First-principles data

When an O atom (bonded to 2 Ga and 2 Zn at 1.84 to 2.29 Å) in a-Ga-Zn-O (cation ratio Ga:Zn = 2:1) (pristine, quenched model 1) is calculated with HSE06 on r²SCAN geometries (remark: such values missed their lab check; a learned potential made the glass), the ¹⁷O quadrupolar coupling constant C_Q is -3.53 MHz. We ran r2SCAN on an O atom (bonded to 1 Ga and 2 Zn at 1.79 to 1.95 Å) in a-InGaZnO$_4$ (cooling rate 3 K/ps) (pristine, quenched model 4) (remark: such values missed their lab check; a learned potential made the glass) and found that its ¹⁷O quadrupolar coupling constant C_Q is 3.44 MHz and its EFG asymmetry parameter η is 0.78. We ran HSE06 on r²SCAN geometries on an O atom (bonded to 1 In and 3 Zn at 1.94 to 2.12 Å) in a-In-Zn-O (cation ratio In:Zn = 1:5) (pristine, quenched model 2) (remark: such values missed their lab check; a learned potential made the glass) and found that its ¹⁷O quadrupolar coupling constant C_Q is 2.02 MHz. We ran LAK on r²SCAN geometries on an O atom (bonded to 1 Ga and 2 Zn at 1.78 to 1.91 Å) in a-Ga-Zn-O (cation ratio Ga:Zn = 1:1) (pristine, quenched model 1) (remark: such values missed their lab check; a learned potential made the glass; the sign means little, as η is near 1) and found that its ¹⁷O quadrupolar coupling constant C_Q is -4.59 MHz.